Calculated properties

compound  symmetry  method  remark  theoretical minimum direct band gap [eV]
rhombohedral Tl6UO12  R-3  HSE06  -  1.58
triclinic HgAlCl4  P-1  HSE06  -  3.98
tetragonal SmOAt  P4/nmm  HSE06  4f levels left out  3.99
AcOI  P4/nmm  HSE06  -  4.80
monoclinic Be3AsP  Cc  HSE06  -  1.19
monoclinic NbO2(ClO2)  Cc  r2SCAN+rVV10  -  2.15
monoclinic NaBiP2Se6  P21  HSE06  -  2.50
rhombohedral Sb2PoSe2  R-3m  r2SCAN+D4  -  0.31